Computed values

When a surface O atom (bonded to 3 Zn; 2.7 Å below the adsorbate-free surface's top heavy atom) beside intact adsorbed aniline on fluorinated wurtzite ZnO(10-10), with 11.9 F per nm² (coverage 0.75 per nm²) is calculated with r2SCAN ΔSCF on r2SCAN+rVV10 geometries (remark: its lab check passed, but had no case like this; the surface is metastable, as it has a lower form; a bond of the surface opens), the O 1s core-level binding energy (CLBE, from the surface's pre-adsorption vacuum level, aligned to one measured peak) is 536.60 eV, the O 1s BE shift from the substrate signal is -0.57 eV, the initial-state contribution to the O 1s core-level shift relative to the substrate peak is -0.82 eV and the final-state component of the O 1s CLS (referenced to the substrate line) is 0.25 eV. When the reaction Zn-O + HF → Zn-F + H-O of one molecule with one Zn-O bond in amorphous Zn2SiO4 (at one 2.09 Å bond picked as typical, with the attacked Zn bonded to 4 O, and the leaving O to 1 Si and 3 Zn at angles of 89°, 104° and 121° to the bond) is calculated with r2SCAN on r2SCAN+rVV10 geometries (remark: the same calculation in r2SCAN+rVV10 missed its lab check on reaction energies; a learned potential made the glass; other bonds change too; the search is unsure in glasses with a metal; the molecule falls apart with no barrier), the net reaction energy E_rxn (reference: molecule in vacuum and empty glass matrix, negative values favorable) is 0.51 eV. We ran harmonic transition-state theory on r2SCAN+rVV10//rev-vdW-DF2 on the reaction Sc(MeCp)3* → Sc(MeCp)2* + (MeCp)* on Al/Sc-terminated Al3Sc(111) precovered with 15.3 Al per nm² (2.03 nm² cell) (remark: the same calculation in rev-vdW-DF2 missed its lab check on clean surfaces' barriers; the surface itself rearranges; the barrier may be too high, as the path starts above the reactants' lowest state; only an estimate, as no saddle converged; may be too fast, as any rise to the separated fragments isn't counted) and found that its decadic logarithm of the forward rate coefficient in s⁻¹ at 200 °C is 1.9, its decadic logarithm of the forward rate coefficient in s⁻¹ at 300 °C is 3.8 and its decadic logarithm of the forward rate coefficient in s⁻¹ at 400 °C is 5.2. We ran HSE06 on a Lu–vacancy defect pair (Lu_Hf–V_O) in monoclinic HfO2 [P21/c, monoclinic] (O site in a shell of 3 Hf, mean radius 2.08 Å, charge states -1 and -2 with net moments of 0 μB and 1 μB respectively) (remark: the pair isn't bound at some charges) and found that its configuration coordinate displacement ΔQ for the -1/-2 transition is 2.05 amu^½ Å and its max. atomic displacement, -1/-2 is 0.12 Å.